Calculated properties

compound & symmetry & case & theory & result \\
\hline
monoclinic MgAgInTe3 & Cm, no. 8 & - & TASK & calculated bandgap 1.36 eV \\
1T-hafnium(IV) selenide & P-3m1, no. 164 & +3% strain applied along the [1-100] axis & LDA & E_strain 7.731 meV atom⁻¹; longitudinal stress in uniaxial tension (+) or compression (−) 3.577 GPa \\
triclinic C3I6 & P-1, no. 2 & - & rVV10 & effective mass of electrons 0.94 m0 \\
monoclinic BaSrSn2Se4 & P2/m, no. 10 & - & r2SCAN & polycrystalline shear modulus in the Voigt-Reuss-Hill approximation 25.40 GPa; Hill Young's modulus EH 64.46 GPa; Hill-averaged Poisson ratio 0.269; polycrystalline longitudinal sound velocity 3.920 km/s; aggregate shear-wave velocity VS 2.204 km/s \\